Computed values

[HISS+SOC] monoclinic ordered Al₀.₂₅In₀.₅Ga₀.₂₅OF (space group Cm): highest zone-center phonon frequency of the computed cell = 776.2 cm⁻¹